[BEEF-vdW on rev-vdW-DF2 geometries] clean copper (111) surface, ordered monolayer of the phosphonic acid C6H7O3P (R-PO(OH)2 → RPO3* + H2, R = phenyl), 5.21 molecules per nm², 2 per cell (remark: not checked against measurements; includes a rearrangement of the surface; without spin, though the layer may be magnetic): monolayer formation energy per molecule from the uncoated substrate and the vapor (negative values favorable) = 0.55 eV